Compound  Symmetry  Case  Method  Remark  Result
rhombohedral ordered YTe0.5Se0.5  R3m  -  MS-B86bl  doubtful  D(E) averaged from about 0.4 eV below to about 0.4 eV above EF 0.354 states/eV per atom
AlHfNbO6  P42nm  (100) surface, 4.7 Å film  DFT-PBEsol  -  CBM depth below vacuum 4.28 eV
monoclinic Ba2GaSnAs(0 1 0) surface  P21/m  film thickness 6.9 Å  WC  doubtful: it includes the strain energy of another functional's geometry  γ_surf 0.72 J/m²
La2Rh2Au  P4/mbm  (100) surface, 11.1 Å film  DFT (r2SCAN)  -  γ_surf 1.11 J/m²